DFT results

rev-vdW-DF2 predicts that the reaction HfH(cyclo[CCHCHCHCH])* → HfH* + cyclo[CCHCHCHCH]* on Hf/N-terminated HfN(100) (remark: DFT didn't follow the whole path) has a Hf-C distance in the transition state (breaking bond) of 4.03 Å, a magnitude of the transition state's imaginary frequency (rigid slab) of 59 cm-1, a net Bader charge on the adsorbate in the transition state of -1.26 e and a zero-point correction to the forward barrier of -0.09 eV.
PBEsol gives Co in Fm-3m (tensile loading in the [111] direction, uniaxial stress state) (remark: past the first instability in PBEsol) a strain energy (at 12.5% tensile strain) of 154.8 meV/atom, a strain energy (at 15% tensile strain) of 209.9 meV/atom, a strain energy (at 17.5% tensile strain) of 269.0 meV/atom, a strain energy (at 20% tensile strain) of 330.5 meV/atom, a strain energy (at 22.5% tensile strain) of 393.3 meV/atom and a strain energy (at 25% tensile strain) of 456.6 meV/atom.
r2SCAN gives an O atom (bonded to 1 In and 2 Ga; 3.72 Å from the defect) at an O vacancy holding one H (charge +1; as H on metal; the missing O was bonded to 4 In; nearest metals In at 2.0 Å, In at 2.2 Å, In at 2.4 Å, In at 2.6 Å and In at 3.3 Å) in amorphous indium-gallium oxide (3:1 In:Ga) (remark: such values missed their lab check; a learned potential made the glass) a quadrupole coupling C_Q of ¹⁷O of 2.59 MHz and a field-gradient asymmetry η of 0.41.
r²SCAN on HSE06 geometries predicts that In on P's site in zinc-blende InP in F-43m (charge +3, spin 1/2, about Cs symmetry, nucleus: P with 4 In at 2.54 to 2.56 Å, 7.39 Å from the atom with the most spin, mean of 2 alike) (remark: this charge is never the stable one) has a net spin on the atom (in its Voronoi cell) of 0.018 electrons.